Simulation summary

harmonic transition-state theory on optB88-vdW//rev-vdW-DF2 predicts that SiH₃Cl* ⟶ SiH₃* + Cl* on a 17.7 nm⁻² Pt-precovered, Si-terminated PtSi(011) surface (b < a < c) (slab area 1.58 × 10⁻¹⁴ cm² per cell) (remark: the same calculation in rev-vdW-DF2 missed its lab check on clean surfaces' barriers; an adsorbed state may be short-lived; it may split as it lands; the path may rise further; only an estimate, as no saddle converged; further bonds break past the saddle) has a log₁₀ of the forward rate constant kf (s⁻¹) at 200 °C of 12.0, a log₁₀ of the forward rate constant kf (s⁻¹) at 300 °C of 12.0 and a log₁₀ of the forward rate constant kf (s⁻¹) at 400 °C of 12.0.
harmonic transition-state theory on rev-vdW-DF2 gives the reaction MoO2Br2* → MoO2Br* + Br* on Mo(321) precovered with 10.8 H per nm² (1.11 nm² cell) (remark: this method missed its lab check on clean surfaces' barriers; it may split as it lands; a ligand has nearly left the adsorbed molecule; the layer rearranges into a higher form than its reference, and a lower one may exist; may be too fast, as any rise to the separated fragments isn't counted) a log₁₀ of the forward rate constant kf (s⁻¹) at 200 °C of 10.5, a log₁₀ of the forward rate constant kf (s⁻¹) at 300 °C of 10.8 and a log₁₀ of the forward rate constant kf (s⁻¹) at 400 °C of 11.0.
harmonic transition-state theory on r2SCAN+rVV10//rev-vdW-DF2 predicts that scission of Al(C₂H₅)Cl₂* into AlCl₂* and C₂H₅* on Al-terminated ZrAl₃ (110) in the D0₂₃ (ZrAl3-type) structure (remark: the same calculation in rev-vdW-DF2 missed its lab check on barriers; no saddle was found on the path) has a log₁₀ of the forward rate constant kf (s⁻¹) at 200 °C of 9.8, a log₁₀ of the forward rate constant kf (s⁻¹) at 300 °C of 10.4, a log₁₀ of the forward rate constant kf (s⁻¹) at 400 °C of 10.9, a log10 of the reverse reaction rate per site in s⁻¹ at unit coverages and 300 °C of 12.8 and a log10 γ at 300 °C, γ = reaction probability per gas-surface collision of 0.0.
harmonic transition-state theory on optB88-vdW//rev-vdW-DF2 gives I transfer from adsorbed MoO₂I₂ to the Mo/Si-terminated tetragonal MoSi₂(110) surface to give MoO₂I* and I* (remark: the same calculation in rev-vdW-DF2 missed its lab check on barriers; it probably has a faster way to split) a log₁₀ of the forward rate constant kf (s⁻¹) at 200 °C of 10.5, a log₁₀ of the forward rate constant kf (s⁻¹) at 300 °C of 10.8, a log₁₀ of the forward rate constant kf (s⁻¹) at 400 °C of 11.1, a log10 of the reverse reaction rate per site in s⁻¹ at unit coverages and 300 °C of 11.3 and a log10 γ at 300 °C, γ = reaction probability per gas-surface collision of 0.0.
harmonic transition-state theory on optB88-vdW//rev-vdW-DF2 predicts that the elementary step Al(CH₂CHCH₂)Cl* + * → AlCl* + CH₂CHCH₂* on Al-terminated NiAl(100) (remark: the same calculation in rev-vdW-DF2 missed its lab check on barriers; the saddle has no imaginary mode on a rigid slab; the barrier may be too low, as DFT didn't follow the whole path) has a log₁₀ of the forward rate constant kf (s⁻¹) at 200 °C of 10.0, a log₁₀ of the forward rate constant kf (s⁻¹) at 300 °C of 10.4, a log₁₀ of the forward rate constant kf (s⁻¹) at 400 °C of 10.7 and a log10 of the reverse reaction rate per site in s⁻¹ at unit coverages and 300 °C of 3.1.
harmonic transition-state theory on rev-vdW-DF2 predicts that the reaction SiH₃Cl* → SiH₃* + Cl* on Si-terminated TaSi₂(10-12) precovered with 9.2 Cl per nm² (slab area 1.53 × 10⁻¹⁴ cm² per cell) (remark: this method missed its lab check on clean surfaces' barriers; the surface itself rearranges; the layer rearranges into a lower form than its reference; the layer has a lower arrangement that the search missed; the barrier may be too high, as the path starts above the reactants' lowest state; counts from the reactant's rearranged layer; the top may be too high, as its layer is in a higher form than the reactant's; may include a further rebuilding of the surface; the layer is metastable) has a log₁₀ of the forward rate constant kf (s⁻¹) at 200 °C of -19.8, a log₁₀ of the forward rate constant kf (s⁻¹) at 300 °C of -14.5 and a log₁₀ of the forward rate constant kf (s⁻¹) at 400 °C of -10.8.
harmonic transition-state theory on rev-vdW-DF2 predicts that the reaction CH3CH2CCH* → CH3CH2CC* + H* on Co/Si-terminated CoSi2(110) (remark: this method missed its lab check on barriers) has a log₁₀ of the forward rate constant kf (s⁻¹) at 200 °C of -3.4, a log₁₀ of the forward rate constant kf (s⁻¹) at 300 °C of -0.5, a log₁₀ of the forward rate constant kf (s⁻¹) at 400 °C of 1.6, a log10 of the reverse reaction rate per site in s⁻¹ at unit coverages and 300 °C of 6.3 and a log10 γ at 300 °C, γ = reaction probability per gas-surface collision of 0.0.
harmonic transition-state theory on r2SCAN+rVV10//rev-vdW-DF2 predicts that COOH* dissociation into CO* and OH* on the Al/Ru-terminated RuAl(110) surface (remark: the same calculation in rev-vdW-DF2 missed its lab check on barriers; the saddle is mainly another motion than the bond's breaking; the slab's lower magnetic state isn't used) has a log₁₀ of the forward rate constant kf (s⁻¹) at 200 °C of 8.4, a log₁₀ of the forward rate constant kf (s⁻¹) at 300 °C of 9.1, a log₁₀ of the forward rate constant kf (s⁻¹) at 400 °C of 9.6 and a log10 of the reverse reaction rate per site in s⁻¹ at unit coverages and 300 °C of -3.9.